With r²SCAN, we obtain for Cu4 Ga1 Sc1 Ti1 Zn1 (No. 123) an elastic constant (C11) of 224 GPa, an elastic constant (C12) of 53.2 GPa, an elastic constant (C13) of 114 GPa, an elastic constant (C33) of 165 GPa, an elastic constant (C44) of 83.9 GPa and an elastic constant (C66) of 24.4 GPa. With r²SCAN, we obtain for Ge2 Pt1 Rh1 Zn4 (No. 187) an elastic constant (C11) of 226 GPa, an elastic constant (C12) of 159 GPa, an elastic constant (C13) of 52.2 GPa, an elastic constant (C33) of 238 GPa and an elastic constant (C44) of 33.5 GPa.